Computed values

When a C atom (in C5H9N2, which has no bond to the surface; bonded to 3 H and N; one of 2 alike) of reacted 1,3-dimethylimidazol-2-ylidene (turned into C5H9N2 (with H from the slab, with no bond to the surface)) on H-covered Ru(0001) (θ = 1 ML, fcc sites) (0.99 nm⁻² coverage) is calculated with r2SCAN ΔSCF on r2SCAN+rVV10 geometries (remark: its lab check passed, but had no case like this; other products may be lower; the hole is probably overscreened in this small cell; a charge-transfer final state, so the main line may lie higher), the core-level C 1s binding energy (from the Fermi level, calibrated to one measured line) is 287.44 eV.
We ran r2SCAN ΔSCF on r2SCAN+rVV10 geometries on a surface C atom (bonded to 3 H, and to C of the adsorbate; 0.1 Å above the adsorbate-free surface's top heavy atom) beside reacted CO2 (turned into C2H3O2 (with CH3 from the slab, on Si)) on CH3-functionalized a-SiO2 with 4.1 Si-CH3 sites per nm² (0.69 nm⁻² coverage) (remark: its lab check passed, but had no case like this; one small patch, and a learned potential made the glass; other products may be lower) and found that its core-level C 1s binding energy (from the vacuum level of the adsorbate-free surface, calibrated to one measured line) is 290.10 eV.